NH4CuPO4·H2O in P21/c; r²SCAN+U+rVV10; onset of opposite-spin states below the top of the valence band 0.06 eV; opposite-spin conduction band edge above the CBM 0.07 eV
InCr5Se8 in C2/m; r2SCAN; onset of opposite-spin states below the top of the valence band 0.31 eV; opposite-spin conduction band edge above the CBM 0.56 eV
BaY(PO4)2 in C2/m; r2SCAN; onset of opposite-spin states below the top of the valence band 0.05 eV; opposite-spin conduction band edge above the CBM 4.80 eV
BaAgPuSe3 in Cmcm; r²SCAN+rVV10; onset of opposite-spin states below the top of the valence band 1.04 eV; opposite-spin conduction band edge above the CBM 0.78 eV
Na2Ce2Br7 in Imm2; r²SCAN+U; onset of opposite-spin states below the top of the valence band 3.02 eV; opposite-spin conduction band edge above the CBM 0.37 eV
Cs3VBr7 in P4/mbm; r²SCAN+U+rVV10; onset of opposite-spin states below the top of the valence band 0.02 eV; opposite-spin conduction band edge above the CBM 1.07 eV
Rb2WF7 in C2/c; r²SCAN+U; onset of opposite-spin states below the top of the valence band 2.48 eV; opposite-spin conduction band edge above the CBM 0.54 eV
Co2Fe3P6TeO24 in P1; r²SCAN+U; onset of opposite-spin states below the top of the valence band 0.73 eV; opposite-spin conduction band edge above the CBM 1.59 eV
NaNiCo2F8 in Cmmm; r²SCAN+U; onset of opposite-spin states below the top of the valence band 1.20 eV; opposite-spin conduction band edge above the CBM 3.88 eV
CdPaCl6 in R-3; r²SCAN+rVV10; onset of opposite-spin states below the top of the valence band 2.89 eV; opposite-spin conduction band edge above the CBM 0.25 eV
Mn2Cr(PO4)3 in C2/c; r²SCAN+U; onset of opposite-spin states below the top of the valence band 0.03 eV; opposite-spin conduction band edge above the CBM 0.10 eV
C30H18F12N6P2RhS6 in C2/m; r²SCAN+rVV10; onset of opposite-spin states below the top of the valence band 1.38 eV; opposite-spin conduction band edge above the CBM 0.01 eV